clean Cu(111) surface versus an a-HfO2 surface with 6.7 OH groups per nm², initial uptake of HfCl4 after the inhibitor bis(dimethylamino)dimethylsilane (100 Pa; a layer with a one-molecule gap in each cell wherever it stays), at 10 Pa precursor by transition-state theory on rev-vdW-DF2//r²SCAN+rVV10 (no better than guessing on published processes) (remark: this method missed its lab check on sticking probabilities; first steps on ideal surfaces, not a film's selectivity; one patch of a glass that a learned potential made; the limits are for a further step that takes 1 s or no time; this approach missed its lab check on selectivity; uptake on HfO2 may be too high) => lower limit of log10 of the uptake-rate ratio Cu(111)/HfO2 at 150 °C -8.8, lower limit of log10 of the uptake-rate ratio Cu(111)/HfO2 at 250 °C -10.2, lower limit of log10 of the uptake-rate ratio Cu(111)/HfO2 at 350 °C -11.1, upper limit of log10 of the uptake rate on Cu(111) over that on HfO2 at 150 °C 0.0, upper limit of log10 of the uptake rate on Cu(111) over that on HfO2 at 250 °C 0.0, upper limit of log10 of the uptake rate on Cu(111) over that on HfO2 at 350 °C -0.1